Calculations on BaFe₂(P₂O₇)F₂ (Pmmn) with r2SCAN+U yield a theoretical Eg^dir of 3.49 eV.